Computed values

| Compound | System | Method | Remark | Result |
|---|---|---|---|---|
| P21/c ZrO2(11-1) on F-43m InSb(100) | - | r²SCAN+rVV10 | - | work of separation W_sep 0.49 J/m2; minimum atom–atom distance between film and substrate 2.31 Å; interface dipole Δ -0.57 eV |
| Sc_Ni substitutional defect at the interface between NiSi2(001) and Si(001) | impurity sheet density 1.69×10¹⁴ cm⁻² | HSE06 | another sort of site lies lower; the Fermi level reaches a band edge; a lone dopant may differ; an idealized interface; the same calculation in r2SCAN failed its lab check | change in n-type Schottky barrier height (doped − undoped) -0.32 eV |
| P63/mmc Tc(0001) on P-3m1 MgCl2(0001) | - | r²SCAN+rVV10 | this method failed a lab check: work of separation | work of separation W_sep 0.33 J/m2 |
| RuO2(101)/SrZnF4(101) stack | - | r²SCAN+rVV10 | this method failed a lab check: work of separation | work of separation W_sep 0.94 J/m2 |
| TeO2(110)/PrCuS2(001) heterojunction | - | r²SCAN+rVV10 with HSE06 band edges | 4f levels left out | Ev(film) - Ev(substrate) -1.31 eV; Ec(film) - Ec(substrate) 0.76 eV |
| Fe(110)/GaP(110) | - | r²SCAN+rVV10 with HSE06 band edges | this method failed a lab check: a barrier's change between two metals on one substrate | n-SBH 1.01 eV; p-SBH 1.20 eV |
| InGaAs2(001)–PdSn interface | - | r²SCAN | - | specific interface energy γi 0.80 J/m2 |
| NbO2(100)/RbSmO2(0001) stack | - | r²SCAN+rVV10 | - | work of separation W_sep 0.35 J/m2; minimum atom–atom distance between film and substrate 3.06 Å; interface dipole Δ 2.05 eV |
| NbRu(101)/SrTiO3(110) stack | - | r²SCAN+rVV10 | - | minimum atom–atom distance between film and substrate 1.91 Å; interface dipole Δ 0.39 eV |
| P42/nmc ZrO2(100) on R-3c LaAlO3(01-12) | - | r²SCAN+rVV10 with HSE06 band edges | - | Ev(film) - Ev(substrate) -1.01 eV; Ec(film) - Ec(substrate) -0.56 eV |
| ZrNi3(10-10)/TiSi2(111) [Fddd] stack | - | r²SCAN+rVV10 | - | work of separation W_sep 3.87 J/m2; minimum atom–atom distance between film and substrate 2.15 Å; ΔΦ (film relative to the substrate) 0.31 eV |
| interface of CdxMg1−xSe (x = 0.5) with GaSb on a (110) GaSb substrate | - | HSE06+SOC | this method failed a lab check: barrier for electrons | Ec(second layer) - Ec(first layer) 0.309 eV |
| Al(111)/B-terminated MgB2(0001) interface | - | r²SCAN+rVV10 | - | work of separation W_sep 3.52 J/m2; work of adhesion (capped at twice the metal surface energy) 2.06 J/m2; contact angle 0 degrees; interlayer distance at the interface 1.90 Å |
| orthorhombic SrZrO3(001)/Rb2O(110) stack | - | r²SCAN+rVV10 | - | work of separation W_sep 0.94 J/m2; minimum atom–atom distance between film and substrate 1.97 Å; interface dipole Δ 2.12 eV |
| ZrW2(111)/Ge2Sb2Te5(0001) | - | r²SCAN+rVV10 with HSE06 band edges | this method failed a lab check: a barrier's change between two metals on one substrate | n-SBH 0.05 eV; p-SBH 0.28 eV |
| interface of BaTiO3 with NaTaO3 on a (001) BaTiO3 substrate | - | a dielectric-dependent hybrid+SOC | - | Ev(first layer) - Ev(second layer) 0.388 eV; calculated energy gap of the first layer 3.187 eV; calculated energy gap of the second layer 4.054 eV |